DFT results

An interstitial H atom (H$_\text{i}$) in rock-salt MgSe in Fm$\bar{3}$m was studied in r2SCAN with HSE06 band edges, where its unpaired electrons (charge +1) equals 0.00, its unpaired electrons (charge 0) equals 1 and its unpaired electrons (charge -1) equals 0.00.
Within r2SCAN with HSE06 band edges, Sr-site Na (Na$_\text{Sr}$) in SrO$_2$H$_2$ in Pnma (remark: further charges may be stable) is found to have a unpaired electrons (charge 0) of 1 and a unpaired electrons (charge -1) of 0.00.
As vacancy in chalcopyrite MgSiAs2 in I-42d was studied in r2SCAN with HSE06 band edges, where its unpaired electrons (charge +3) equals 0.00, its unpaired electrons (charge +2) equals 1, its unpaired electrons (charge +1) equals 0.00, its unpaired electrons (charge 0) equals 1 and its unpaired electrons (charge -1) equals 0.00.
A native Te interstitial (Te$_\text{i}$) in Al$_2$BaTe$_4$ in P4/nbm was studied in r2SCAN+rVV10 with HSE06 band edges, where its unpaired electrons (charge +2) equals 0.00, its unpaired electrons (charge +1) equals 1, its unpaired electrons (charge 0) equals 2 and its unpaired electrons (charge -1) equals 1.
Within r2SCAN with HSE06 band edges, a native O interstitial (O$_\text{i}$) in TaCoSr$_2$O$_6$ in Fm$\bar{3}$m (remark: further charges may be stable) is found to have a unpaired electrons (charge 0) of 0.00, a unpaired electrons (charge -1) of 1 and a unpaired electrons (charge -2) of 0.00.
The B vacancy (V$_\text{B}$) in calcite-type InBO$_3$ was studied in r2SCAN with HSE06 band edges (remark: further charges may be stable), where its unpaired electrons (charge +2) equals 1, its unpaired electrons (charge +1) equals 0.00, its unpaired electrons (charge -1) equals 0.00, its unpaired electrons (charge -2) equals 1 and its unpaired electrons (charge -3) equals 0.00.
O-site N (N$_\text{O}$) in In$_2$Ba$_3$O$_6$ in I4/mmm (8g site at (0, 0.5, 0.08)) was studied in r2SCAN with HSE06 band edges, where its unpaired electrons (charge +1) equals 2, its unpaired electrons (charge 0) equals 1 and its unpaired electrons (charge -1) equals 0.00.
Li on Si's site in NaLi3SiO4 in I41/a was studied in r2SCAN with HSE06 band edges, where its unpaired electrons (charge +2) equals 1, its unpaired electrons (charge 0) equals 1, its unpaired electrons (charge -1) equals 0.00, its unpaired electrons (charge -2) equals 1 and its unpaired electrons (charge -3) equals 0.00.
The Ba vacancy (V$_\text{Ba}$) in Ruddlesden–Popper In$_2$La$_2$BaO$_7$ was studied in r2SCAN with HSE06 band edges, where its unpaired electrons (charge -1) equals 1 and its unpaired electrons (charge -2) equals 0.00.
Within r2SCAN with HSE06 band edges, the Sn vacancy (V$_\text{Sn}$) in SnAu$_3$P$_7$ in P2$_1$/m (remark: further charges may be stable) is found to have a unpaired electrons (charge -2) of 0.00, a unpaired electrons (charge -3) of 1 and a unpaired electrons (charge -4) of 0.00.
A Br-on-O antisite (Br$_\text{O}$) in BiSrO$_2$Br in Cmcm was studied in r2SCAN with HSE06 band edges (remark: further charges may be stable), where its unpaired electrons (charge +1) equals 0.00, its unpaired electrons (charge 0) equals 1 and its unpaired electrons (charge -1) equals 0.00.
C on Al's site in wurtzite AlN in P63mc was studied in r2SCAN with HSE06 band edges, where its unpaired electrons (charge +1) equals 0.00, its unpaired electrons (charge 0) equals 1 and its unpaired electrons (charge -1) equals 0.00.